DFT-r2SCAN gives Fe$_{5}$Hf (space group No. 216) (at p = 7.5 GPa) a lowest optical phonon at the zone centre (negative if imaginary) of 174.2 cm⁻¹.
EAM (force field) gives TiNi (space group Pmma) (on the lattice of TiPd) a lowest optical phonon at the zone centre (negative if imaginary) of 76.33 cm⁻¹.
PET-MAD-S 1.6 (machine-learned potential) gives half-Heusler SnPdTi a lowest optical phonon at the zone centre (negative if imaginary) of 190.5 cm⁻¹.
PET-OMat-S (machine-learned potential) predicts that Sc$_{3}$CoN (space group No. 221) has a lowest optical phonon at the zone centre (negative if imaginary) of -37.59 cm⁻¹.
DFT-r2SCAN predicts that MoV$_{2}$O$_{8}$ (space group No. 35) (+2% [100] uniaxial strain) has a lowest optical phonon at the zone centre (negative if imaginary) of -224.1 cm⁻¹, a mean electronic relative permittivity of 5.774 and a long-wavelength refractive index (mean over directions) of 2.403.
HSE06+D3(BJ) predicts that VSe$_{2}$ (space group No. 194) (fixed VS$_{2}$ cell) has a lowest optical phonon at the zone centre (negative if imaginary) of 53.09 cm⁻¹.
HSE06+D3 predicts that SiSSe (space group No. 46) has a lowest optical phonon at the zone centre (negative if imaginary) of 51.36 cm⁻¹.
r²SCAN+D3(BJ) gives MgBa$_{2}$Cl$_{6}$ (space group No. 189) a lowest optical phonon at the zone centre (negative if imaginary) of 48.03 cm⁻¹, a mean electronic relative permittivity of 3.293, a long-wavelength refractive index (mean over directions) of 1.815 and a birefringence (extraordinary less ordinary index) of -0.028. Experiment gives MgBa2Cl6 (phase not stated) a refractive index of 1.726 (at 589 nm, greatest principal value).
DFT-HSE06 predicts that Na$_{2}$RbCs$_{3}$As$_{2}$ (space group No. 156) (fixed Cs$_{3}$RbNa$_{2}$P$_{2}$ cell) (remark: doubtful: it relaxed to a cell whose proportions differ from the given one's by over 8%) has a lowest optical phonon at the zone centre (negative if imaginary) of 17.67 cm⁻¹.
PET-OMat-S (machine-learned potential) predicts that NbAs$_{2}$ (space group No. 181) has a lowest optical phonon at the zone centre (negative if imaginary) of 102.7 cm⁻¹.
DFT-HSE06 gives ScHfN (space group P-6m2) a lowest optical phonon at the zone centre (negative if imaginary) of 52.54 cm⁻¹.
DFT-r2SCAN gives ZrZn$_{2}$O$_{4}$ (space group No. 74) a lowest optical phonon at the zone centre (negative if imaginary) of 44.80 cm⁻¹.
DFT (LDA) gives hcp Co (space group No. 194) a lowest optical phonon at the zone centre (negative if imaginary) of 167.2 cm⁻¹.
DFT-r2SCAN gives MoAs$_{2}$ (space group No. 12) (uniaxial ε_[001] = +4.5%, ε$_{⊥}$ = 0) a lowest optical phonon at the zone centre (negative if imaginary) of 127.5 cm⁻¹.
r²SCAN+D4 predicts that LuLaCdSiO$_{6}$ (space group No. 146) has a lowest optical phonon at the zone centre (negative if imaginary) of 114.2 cm⁻¹, a mean electronic relative permittivity of 4.254, a long-wavelength refractive index (mean over directions) of 2.062 and a birefringence (extraordinary less ordinary index) of -0.088.
DFT-PBEsol gives BeCd2S3 (space group P-3m1) a lowest optical phonon at the zone centre (negative if imaginary) of -176.4 cm⁻¹.